Simulation summary

r²SCAN predicts that TiNi4H in P4/mmm has a volume per atom of 9.7 A^3/atom.
optB86b-vdW predicts that titanium dichloride (TiCl2) in P-3m1 has a volume per atom of 19.2 A^3/atom.
r²SCAN predicts that Ga2Ni2CoGe in Cmcm has a volume per atom of 13.7 A^3/atom.
r²SCAN gives VTi3Pb4O12 in I4mm a volume per atom of 13.3 A^3/atom.
r2SCAN+rVV10 predicts that SbBO6Te in P2_1 has a volume per atom of 13.0 A^3/atom.
r²SCAN gives wolframite-type GaTaO4 in P2/c a volume per atom of 10.6 A^3/atom.
r2SCAN+rVV10 predicts that Be3Te5 in P4_2/nnm has a volume per atom of 26.7 A^3/atom.
r²SCAN predicts that Cs5SiBiAs2 in P21/m has a volume per atom of 43.5 A^3/atom.
HSEsol predicts that NaMgScTeSe2 in R3m has a volume per atom of 25.4 A^3/atom.
HSE06 gives Li2CdPO3N in Pmn21 a volume per atom of 11.0 A^3/atom.
r²SCAN gives V3Ta3Ti2O16 in P1 a volume per atom of 10.9 A^3/atom.
r²SCAN gives Zr2HfN3 in P-3m1 a volume per atom of 11.9 A^3/atom.